[DFT-PBEsol] tetragonal Ag2 Au1 Sn1 (space group I-4m2), (100) surface plane, 4.3 Å film: surface energy = 0.9 J/m²
[DFT (r2SCAN)] orthorhombic Cu1 Hf4 Pd1 (space group Cmmm), neutral Pd antisite on the Cu site, 36-atom cell, from the pure elements: defect formation energy = -1.1 eV